Computed values

Cu2 Hf1 S2 Se1 [P21/m]
functional: B1WC
remark: doubtful: it includes the strain energy of another functional's geometry
enthalpy of mixing ΔH_mix from the P21/m end members Cu2HfS3 and Cu2HfSe3: 5.038 meV atom⁻¹